Calculated properties

strontium–technetium neutral-atom pair in isolation, energetically most favorable electronic state identified by scalar-relativistic r2SCAN => HOMO eigenvalue at an interatomic distance of 0.3 Å -2.16 eV, HOMO eigenvalue at an interatomic distance of 0.35 Å -2.55 eV, HOMO eigenvalue at an interatomic distance of 0.4 Å -2.94 eV, HOMO eigenvalue at an interatomic distance of 0.45 Å -2.50 eV, HOMO eigenvalue at an interatomic distance of 0.5 Å -2.71 eV, HOMO eigenvalue at an interatomic distance of 0.6 Å -3.33 eV
S at the Σ3 (110) twist grain boundary in bcc Mo, substituting for Mo, 1.19 solute atoms per nm² by DFT (r2SCAN) => shortest sulfur-molybdenum distance 2.51 Å, Bader-analysis charge state of the sulfur solute (negative = electrons gained) -1.10 e, normal expansion relative to the clean grain boundary -0.04 Å
HfO₂ (hafnium oxide) (space group P2₁/c, monoclinic), baddeleyite cell with a < b < c and β = 100°, uniaxially strained normal to the (010) plane at fixed in-plane lattice parameters by HSE06 on r2SCAN geometries (remark: on a coarse k-mesh that may miss the band edges) => band gap at the r2SCAN maximum stress 5.64 eV
monoclinic (P21/c) HfO2 with Sn on 6.25% of the cation sites, clamped to the polar phase's (111) plane at 0% biaxial strain, in its own lowest orientation, one quasi-random Hf30Sn2O64 cell by DFT-PBEsol (remark: not checked against measurements) => one third of the trace of the static dielectric tensor at fixed strain 24.7, clamped out-of-plane static permittivity, long axis ≈55° and twofold axis ≈55° from the film normal, normal within its acute angle 20.7, mean optical dielectric constant 4.93, smallest principal value of ε_r^S (static) 15.6, median principal value of the static relative permittivity tensor, constant strain 22.7, maximum principal static dielectric constant, strain-clamped 35.6
InGaZnO₄ (IGZO) (space group P2/m, monoclinic), vacancy-Li pair (V_{O}–Li_{Zn}), Ga and Zn ordered in rows, charge 0, spin 1/2, on the O site with 3 In and 1 Zn at a mean 2.12 Å, about Cs symmetry, nucleus: Ga with 5 O at 1.86 to 2.14 Å, 3.61 Å from the atom with the most spin, mean of 2 alike by r2SCAN on HSE06 geometries (remark: this charge is never the stable one) => e²qQ/h for ⁶⁹Ga 13.8 MHz, spin density integrated over the atom's Voronoi cell 0.006 electrons
near-interfacial V_O defect with one H atom added, a-SiO₂ on a-InGaZnO₄, model #2, depth in a-SiO₂ = 0.4 Å, relative to interface 1 by TASK (remark: one site in one model; a metastable level in HSE06; the same calculation in HSE06 missed its lab check) => ε(0/-1) − E_VBM, a-InGaZnO₄ 1.61 eV
Ir adatom on W(211) by transition-state theory on r2SCAN+rVV10 with PBEsol's prefactor (remark: this method missed its lab check on barriers; the program warned about an electronic state; the slab's magnetism may be an artefact) => single-path hopping rate in the second most favourable direction at 25 °C 1.7e-14 s⁻¹, single-path hopping rate in the second most favourable direction at 100 °C 2.7e-09 s⁻¹, single-path hopping rate in the second most favourable direction at 250 °C 0.0021 s⁻¹, single-path hopping rate in the second most favourable direction at 400 °C 4.0 s⁻¹
amorphous SiO2 with 4.1 F per nm², etch step (*O)SiF3 + HF(g) + HF(g) → *OH + HF(g) + SiF4(g) (HF breaking the last Si-O back bond, with a second HF as the proton's relay; once the site has reacted with 1 HF), at the Si that starts bonded to F at 1.56, F at 1.57, F at 1.57 and O at 1.61 Å, whose 1.61 Å bond breaks, 1.45 nm² cell by r2SCAN+rVV10 (remark: one patch of a glass that a learned potential made; one site of one small amorphous model; the surface is metastable, as it has a lower form) => lower-bound value of the transition structure's imaginary frequency 653 1/cm
gaseous CoCp(CO)(thf), thf: tetrahydrofuran by PBE0-D3(BJ) (remark: a ground state's spin is unsure) => shortest Co-C distance, centre to ligand 1.780 Å, longest cobalt-carbon distance from centre to ligand 2.260 Å, interatomic distance between the central cobalt atom and the oxygen atom of the ligand 2.180 Å, partial charge on the central Co from IAO population analysis 0.87 e, net atomic charge of the central cobalt atom by Bader partitioning 0.80 e
fluorine impurity at the Σ5 (210)[001] symmetric tilt boundary in fcc iridium, areal solute density 1.21 atoms/nm² by DFT (r2SCAN) (remark: this method missed its lab check) => energy change on moving the solute from its most stable bulk Ir site to the most stable segregation site (negative if bound) -1.41 eV
Li2 Si1 (space group R3̄m, rhombohedral), structure optimized with r2SCAN by HSE06 + Boltzmann transport with a constant relaxation time (remark: the same calculation in r2SCAN missed its lab check on Hall coefficients for a constant mean free path; so anisotropic that a polycrystal's value can lie far from the mean) => ordinary R_H at 295 K (H ∥ a, low-field limit, negative if electron-like) -3.69 ×10⁻¹⁰ m³/C, R_H (ordinary, B → 0, B ∥ c, T = 295 K, negative if electron-like) -0.757 ×10⁻¹⁰ m³/C, orientationally averaged weak-field ordinary Hall coefficient at 295 K -2.71 ×10⁻¹⁰ m³/C
a-Si:H with 10 at.% H (H₁₂Si₁₀₈ model), reaction Si-Si + NH3 → Si-NH2 + H-Si of one molecule with one Si-Si bond, at one 2.45 Å bond picked for a low product, with the attacked Si bonded to 1 H and 3 Si, and the leaving Si to 4 Si at angles of 109°, 119° and 122° to the bond by PBE0-D3(BJ) on r2SCAN+rVV10 geometries (remark: a learned potential made the glass; the highest of 2 saddles) => theoretical E_g(Γ) at the transition state 2.13 eV